Computed values

crystal & symmetry & system & method & remark & result \\
\hline
W3ReSe8 & P-6m2 & -0.8% uniaxial strain along [11-20] & PBE+D3(BJ) & - & cell volume per atom 20 Å3/atom \\
TaNbP2O10 & #6 & - & r²SCAN & doubtful & CBM effective mass 1.67 mₑ \\
Ag2Cu3Se4 & #215 & (001) biaxial strain, ε = +0.8% & DFT-LDA & doubtful & density of states N(E) averaged over approximately EF ± 0.2 eV 0.729 states/eV per atom \\
ZnGeSn2N4 & #82 & (001) biaxial strain, ε = -0.8% & GGA-PBEsol & - & lattice strain perpendicular to the (001) planes 1.133 % \\
TaNbN & #156 & - & r²SCAN & - & density of states N(E) averaged over approximately EF ± 0.2 eV 0.369 states/eV per atom; ⟨vF⟩ 6.588 10⁵ m/s \\
HfZrTi2Ge4Si4 & #21 & uniaxial ε_[010] = +1.5%, ε⊥ = 0 & CHGNet 0.3.0 (machine-learned potential) & - & total energy per atom referenced to zero strain 1.969 meV per atom; applied uniaxial stress (σ > 0 for tension) 2.523 GPa \\
Ba2ZrTiTe6 & #164 & - & GGA-PBEsol & - & ρ_calc 6.202 g cm⁻³; mean nearest-neighbour distance 2.975 Å; lattice parameter a 7.568 Å; unit cell dimension c 6.366 Å; mean Te-site bond distance (CN = 2) 2.816 Å \\
InGa2B3N6 & #156 & under 3 GPa & HSE06@PBE & - & computed minimum direct energy gap 1.681 eV \\
HgZnTe2 & #160 & - & Stillinger-Weber (force field) & - & cell volume per atom 31 Å3/atom \\
Mg2Mn2Ta2O9 & #165 & - & PBE+U & - & cell volume per atom 12 Å3/atom \\
HfSi5N8 & #166 & - & GGA-PBEsol & - & computed minimum direct energy gap 1.774 eV \\
Na2Zr3Cl8 & #160 & - & GGA-PBEsol & - & cell volume per atom 23 Å3/atom \\